Simulation summary

Q: What does rev-vdW-DF2 give for adsorbed N(CH₃)₃ on Ru(0001)?
A: The closest N(ads)–Ru(surf) contact is 2.31 Å and the intra-adsorbate C–N bond length is 1.48 Å.

Task: estimate the r²SCAN+rVV10 result for NH on an initially clean (110) surface of RuAl (1.00 intact molecules per nm²).
Answer: shortest bond length between an N atom of the adsorbate and an Ru atom of the surface 2.02 Å, shortest bond length between an N atom of the adsorbate and an Al atom of the surface 1.87 Å and largest-magnitude change in N-H bond length on adsorption (signed) -0.024 Å